An isolated sheet of Sb2PCl2I was studied in DFT (r2SCAN), where its ionization potential equals 5.2 eV.
A sheet of ZrSn2S6 (-0.5% biaxial strain in its plane) was studied in DFT (PBEsol), where its ionization potential equals 6.6 eV.
An isolated sheet of WMoSe4 was studied in optB88-vdW, where its ionization potential equals 5.5 eV.
A sheet of MoW3S2Se6 was studied in r2SCAN+rVV10 (remark: doubtful), where its ionization potential equals 5.7 eV.
An isolated sheet of Sn2SO (in-plane strain: -2%, biaxial) was studied in HSE06@PBE (remark: doubtful), where its ionization potential equals 5.4 eV.
A sheet of In2SeS was studied in PBE+D3(BJ) (remark: doubtful), where its ionization potential equals 6.3 eV.
Within DFT-LDA, an isolated sheet of AlCoP2S6 is found to have an ionization potential of 4.8 eV.
A sheet of WSeTe was studied in HSE06@PBE, where its ionization potential equals 4.9 eV.
An isolated sheet of CaH2O2 was studied in LDA+U, where its ionization potential equals 5.2 eV.
An isolated sheet of WTe2 (uniaxial strain of +0.8% in the sheet plane, transverse to the shortest primitive vector) was studied in DFT (PBE), where its ionization potential equals 4.7 eV.
Within hybrid DFT (HSE06), an isolated sheet of GeSb2SeTe3 (remark: doubtful: the step to a band edge, which was taken from another method's bands, may not hold here) is found to have an ionization potential of 5.1 eV.
A sheet of CdI2 was studied in DFT (r2SCAN), where its ionization potential equals 6.7 eV.
An isolated sheet of GeSe (uniaxially strained by +3% along a shortest lattice vector) was studied in DFT (PBEsol) (remark: doubtful: the k-points may have missed a band edge, or a crossing of bands), where its ionization potential equals 4.4 eV.
Within DFT (PBE), an isolated sheet of Bi2Te2S (uniaxially strained by +1.2% along a shortest lattice vector) is found to have an ionization potential of 5.5 eV.
Within DFT-LDA, an isolated sheet of Li4OI2 is found to have an ionization potential of 6.4 eV.
Within HSE06@PBE, an isolated sheet of GeBi2Te4 (in-plane strain: +1%, biaxial) is found to have an ionization potential of 5.4 eV.
Within hybrid DFT (HSE06), an isolated sheet of GaSbSeTe2 (remark: doubtful) is found to have an ionization potential of 5.5 eV.
A sheet of TiS2 (on the lattice of SnS2) was studied in DFT (r2SCAN), where its ionization potential equals 6.7 eV.
An isolated sheet of CdZnCl4 (in-plane strain: +3%, biaxial) was studied in DFT (PBE), where its ionization potential equals 8.0 eV.
An isolated sheet of ZrSSe (in-plane strain: +2%, biaxial) was studied in rSCAN (remark: doubtful), where its ionization potential equals 6.4 eV.
Within PBE+SOC, an isolated sheet of W2Se3Te (remark: doubtful) is found to have an ionization potential of 4.9 eV.
An isolated sheet of Pb2SSe was studied in DFT-LDA (remark: doubtful), where its ionization potential equals 4.5 eV.
Within DFT (PBE), an isolated sheet of GeSnO2 is found to have an ionization potential of 5.2 eV.
Within DFT (PBEsol), an isolated sheet of WMoO4 is found to have an ionization potential of 6.5 eV.